a collision-limit estimate on CCSD(T)//PBE0-D3(BJ) predicts that the gas-phase reaction AuMe3(NCMe) → AuMe3 + MeCN (NCMe: acetonitrile) (remark: not checked against measurements) has a log10 of the upper limit to the high-pressure-limit rate constant (s⁻¹) at 200 °C of 8.1, a log10 of the upper limit to the high-pressure-limit rate constant (s⁻¹) at 300 °C of 9.7 and a log10 of the upper limit to the high-pressure-limit rate constant (s⁻¹) at 400 °C of 10.8.

a collision-limit estimate on CCSD(T)//PBE0-D3(BJ) gives the gas-phase reaction [GaH2(OtBu)]2 → 2 GaH2(OtBu) (remark: not checked against measurements) a log10 of the upper limit to the high-pressure-limit rate constant (s⁻¹) at 200 °C of -1.9, a log10 of the upper limit to the high-pressure-limit rate constant (s⁻¹) at 300 °C of 2.0 and a log10 of the upper limit to the high-pressure-limit rate constant (s⁻¹) at 400 °C of 4.8.

a collision-limit estimate on PBE0-D3(BJ) predicts that the gas-phase reaction TaF4(OiPr) → TaF3(OiPr) + F (remark: not checked against measurements) has a log10 of the upper limit to the high-pressure-limit rate constant (s⁻¹) at 200 °C of -45.7, a log10 of the upper limit to the high-pressure-limit rate constant (s⁻¹) at 300 °C of -34.7 and a log10 of the upper limit to the high-pressure-limit rate constant (s⁻¹) at 400 °C of -27.0.

a collision-limit estimate on r2SCAN-D4//PBE0-D3(BJ) predicts that the gas-phase reaction GeMe3(SiH3) → GeMe2(SiH3) + Me (remark: not checked against measurements) has a log10 of the upper limit to the high-pressure-limit rate constant (s⁻¹) at 200 °C of -13.8, a log10 of the upper limit to the high-pressure-limit rate constant (s⁻¹) at 300 °C of -8.1 and a log10 of the upper limit to the high-pressure-limit rate constant (s⁻¹) at 400 °C of -4.1.

a collision-limit estimate on r2SCAN-D4//PBE0-D3(BJ) gives the gas-phase reaction CoEt(CO)4 → Co(CO)4 + Et (remark: not checked against measurements) a log10 of the upper limit to the high-pressure-limit rate constant (s⁻¹) at 200 °C of 3.3, a log10 of the upper limit to the high-pressure-limit rate constant (s⁻¹) at 300 °C of 6.3 and a log10 of the upper limit to the high-pressure-limit rate constant (s⁻¹) at 400 °C of 8.3.

a collision-limit estimate on PBE0-D3(BJ) gives the gas-phase reaction GeCl2(NH2Me) → GeCl2 + MeNH2 (remark: not checked against measurements) a log10 of the upper limit to the high-pressure-limit rate constant (s⁻¹) at 200 °C of 6.2, a log10 of the upper limit to the high-pressure-limit rate constant (s⁻¹) at 300 °C of 8.2 and a log10 of the upper limit to the high-pressure-limit rate constant (s⁻¹) at 400 °C of 9.6.

a collision-limit estimate on PBE0-D3(BJ) predicts that the gas-phase reaction Nb(iBu)F4 → NbF4 + iBu (remark: not checked against measurements) has a log10 of the upper limit to the high-pressure-limit rate constant (s⁻¹) at 200 °C of -4.0, a log10 of the upper limit to the high-pressure-limit rate constant (s⁻¹) at 300 °C of 0.2 and a log10 of the upper limit to the high-pressure-limit rate constant (s⁻¹) at 400 °C of 3.1.

a collision-limit estimate on CCSD(T)//PBE0-D3(BJ) predicts that the gas-phase reaction AlCl2(NEtMe) → AlCl(NEtMe) + Cl (remark: not checked against measurements) has a log10 of the upper limit to the high-pressure-limit rate constant (s⁻¹) at 200 °C of -37.7, a log10 of the upper limit to the high-pressure-limit rate constant (s⁻¹) at 300 °C of -28.2 and a log10 of the upper limit to the high-pressure-limit rate constant (s⁻¹) at 400 °C of -21.5.

a collision-limit estimate on PBE0-D3(BJ) gives the gas-phase reaction SiF3(OEt) → SiF3 + OEt (remark: not checked against measurements) a log10 of the upper limit to the high-pressure-limit rate constant (s⁻¹) at 200 °C of -34.9, a log10 of the upper limit to the high-pressure-limit rate constant (s⁻¹) at 300 °C of -25.3 and a log10 of the upper limit to the high-pressure-limit rate constant (s⁻¹) at 400 °C of -18.6.

a collision-limit estimate on r2SCAN-D4//PBE0-D3(BJ) gives the gas-phase reaction GeH3(NCO) → GeH3 + NCO (remark: not checked against measurements) a log10 of the upper limit to the high-pressure-limit rate constant (s⁻¹) at 200 °C of -25.4, a log10 of the upper limit to the high-pressure-limit rate constant (s⁻¹) at 300 °C of -17.9 and a log10 of the upper limit to the high-pressure-limit rate constant (s⁻¹) at 400 °C of -12.6.

a collision-limit estimate on r2SCAN-D4//PBE0-D3(BJ) gives the gas-phase reaction La(NEt2)3 → La(NEt2)2 + NEt2 (remark: not checked against measurements) a log10 of the upper limit to the high-pressure-limit rate constant (s⁻¹) at 200 °C of -14.0, a log10 of the upper limit to the high-pressure-limit rate constant (s⁻¹) at 300 °C of -8.0 and a log10 of the upper limit to the high-pressure-limit rate constant (s⁻¹) at 400 °C of -3.8.

a collision-limit estimate on PBE0-D3(BJ) predicts that the gas-phase reaction TaEtF4 → TaF4 + Et (remark: not checked against measurements) has a log10 of the upper limit to the high-pressure-limit rate constant (s⁻¹) at 200 °C of -9.8, a log10 of the upper limit to the high-pressure-limit rate constant (s⁻¹) at 300 °C of -4.7 and a log10 of the upper limit to the high-pressure-limit rate constant (s⁻¹) at 400 °C of -1.1.

a collision-limit estimate on CCSD(T)//PBE0-D3(BJ) predicts that the gas-phase reaction MgCp2 → MgCp + Cp (remark: not checked against measurements) has a log10 of the upper limit to the high-pressure-limit rate constant (s⁻¹) at 200 °C of -18.1, a log10 of the upper limit to the high-pressure-limit rate constant (s⁻¹) at 300 °C of -11.4 and a log10 of the upper limit to the high-pressure-limit rate constant (s⁻¹) at 400 °C of -6.8.

a collision-limit estimate on ωB97M(2)//PBE0-D3(BJ) gives the gas-phase reaction Zn(dmamp)2 → Zn(dmamp) + dmamp (dmamp: 1-dimethylamino-2-methyl-2-propoxo) (remark: not checked against measurements) a log10 of the upper limit to the high-pressure-limit rate constant (s⁻¹) at 200 °C of -25.3, a log10 of the upper limit to the high-pressure-limit rate constant (s⁻¹) at 300 °C of -17.0 and a log10 of the upper limit to the high-pressure-limit rate constant (s⁻¹) at 400 °C of -11.2.

a collision-limit estimate on ωB97M(2)//PBE0-D3(BJ) gives the gas-phase reaction Sn(NMe2)3(OH) → Sn(NMe2)2(OH) + NMe2 (remark: not checked against measurements) a log10 of the upper limit to the high-pressure-limit rate constant (s⁻¹) at 200 °C of -7.0, a log10 of the upper limit to the high-pressure-limit rate constant (s⁻¹) at 300 °C of -2.2 and a log10 of the upper limit to the high-pressure-limit rate constant (s⁻¹) at 400 °C of 1.1.

a collision-limit estimate on PBE0-D3(BJ) predicts that the gas-phase reaction PH2(CF3) → PH2 + CF3 (remark: not checked against measurements) has a log10 of the upper limit to the high-pressure-limit rate constant (s⁻¹) at 200 °C of -13.3, a log10 of the upper limit to the high-pressure-limit rate constant (s⁻¹) at 300 °C of -7.8 and a log10 of the upper limit to the high-pressure-limit rate constant (s⁻¹) at 400 °C of -4.0.

a collision-limit estimate on ωB97M(2)//PBE0-D3(BJ) predicts that the gas-phase reaction SnMe3(acac) → SnMe2(acac) + Me (acac: acetylacetonato) (remark: not checked against measurements) has a log10 of the upper limit to the high-pressure-limit rate constant (s⁻¹) at 200 °C of -13.1, a log10 of the upper limit to the high-pressure-limit rate constant (s⁻¹) at 300 °C of -7.6 and a log10 of the upper limit to the high-pressure-limit rate constant (s⁻¹) at 400 °C of -3.7.

a collision-limit estimate on ωB97M-V//PBE0-D3(BJ) gives the gas-phase reaction GaH2F → GaH2 + F (remark: not checked against measurements) a log10 of the upper limit to the high-pressure-limit rate constant (s⁻¹) at 200 °C of -44.0, a log10 of the upper limit to the high-pressure-limit rate constant (s⁻¹) at 300 °C of -33.4 and a log10 of the upper limit to the high-pressure-limit rate constant (s⁻¹) at 400 °C of -25.9.

a collision-limit estimate on ωB97M-V//PBE0-D3(BJ) gives the gas-phase reaction Se(iBu)2 → Se(iBu) + iBu (remark: not checked against measurements) a log10 of the upper limit to the high-pressure-limit rate constant (s⁻¹) at 200 °C of -8.9, a log10 of the upper limit to the high-pressure-limit rate constant (s⁻¹) at 300 °C of -3.7 and a log10 of the upper limit to the high-pressure-limit rate constant (s⁻¹) at 400 °C of 0.0.

a collision-limit estimate on PBE0-D3(BJ) gives the gas-phase reaction GeCl3 → GeCl2 + Cl (remark: not checked against measurements) a log10 of the upper limit to the high-pressure-limit rate constant (s⁻¹) at 200 °C of -5.6, a log10 of the upper limit to the high-pressure-limit rate constant (s⁻¹) at 300 °C of -1.8 and a log10 of the upper limit to the high-pressure-limit rate constant (s⁻¹) at 400 °C of 0.9.

a collision-limit estimate on ωB97M(2)//PBE0-D3(BJ) predicts that the gas-phase reaction Sn(triaz)2 → Sn(triaz) + triaz (triaz: 1,3-diisopropyltriazenido) (remark: not checked against measurements) has a log10 of the upper limit to the high-pressure-limit rate constant (s⁻¹) at 200 °C of -11.4, a log10 of the upper limit to the high-pressure-limit rate constant (s⁻¹) at 300 °C of -5.6 and a log10 of the upper limit to the high-pressure-limit rate constant (s⁻¹) at 400 °C of -1.5.

a collision-limit estimate on PBE0-D3(BJ) gives the gas-phase reaction SiH2I2 → SiHI2 + H (remark: not checked against measurements) a log10 of the upper limit to the high-pressure-limit rate constant (s⁻¹) at 200 °C of -20.7, a log10 of the upper limit to the high-pressure-limit rate constant (s⁻¹) at 300 °C of -14.1 and a log10 of the upper limit to the high-pressure-limit rate constant (s⁻¹) at 400 °C of -9.4.

a collision-limit estimate on PBE0-D3(BJ) predicts that the gas-phase reaction [InCl2I]2 → 2 InCl2I (remark: not checked against measurements) has a log10 of the upper limit to the high-pressure-limit rate constant (s⁻¹) at 200 °C of 5.9, a log10 of the upper limit to the high-pressure-limit rate constant (s⁻¹) at 300 °C of 8.2 and a log10 of the upper limit to the high-pressure-limit rate constant (s⁻¹) at 400 °C of 9.9.

a collision-limit estimate on ωB97M-V//PBE0-D3(BJ) predicts that the gas-phase reaction W(OtBu)5 → W(OtBu)4 + OtBu (remark: not checked against measurements) has a log10 of the upper limit to the high-pressure-limit rate constant (s⁻¹) at 200 °C of -10.2, a log10 of the upper limit to the high-pressure-limit rate constant (s⁻¹) at 300 °C of -4.7 and a log10 of the upper limit to the high-pressure-limit rate constant (s⁻¹) at 400 °C of -0.9.